Calculated properties

[one-shot HSE06 on r2SCAN+rVV10 orbitals and geometries] free-standing (010) slab of polar orthorhombic (Pca21) ZrO2 with 4 cation layers, polar axis ∥ c, double-sided H2O adsorption at 2 per 27 Å² per face (remark: not checked against measurements; it may have no barrier to the lower form; sensitive to the arrangement of H; only metastable; the k-mesh can miss a band edge): electron affinity (from the bulk band edge, mean of both faces) = 2.34 eV
[one-shot HSE06 on r2SCAN+rVV10 orbitals and geometries] a free-standing (001) film of 8 cation layers cut from polar orthorhombic (Pca21) Hf0.5Zr0.5O2, polar axis c, Hf and Zr in alternate planes, 1×2 cell, with 1 × (O²⁻ added on the positive face and O²⁻ taken off on the negative face) per 53 Å² cell (remark: not checked against measurements; the k-mesh can miss a band edge): electron affinity (from the bulk band edge, polarization's positive face) = 2.41 eV, electron affinity (from the bulk band edge, polarization's negative face) = 2.83 eV
[r2SCAN+rVV10] substrate-free HfO2 film 6 cation layers thick, cut parallel to the (100) plane of the antipolar Pbca crystal, indexed using lattice constants 10.0 × 5.2 × 5.0 Å, O-to-N exchange, 1 × (3 O out, 2 N in) per face per lateral cell of 26 Å² (remark: not checked against measurements; the k-mesh can miss a band edge): electron affinity (from the bulk band edge, mean of both faces) = 2.76 eV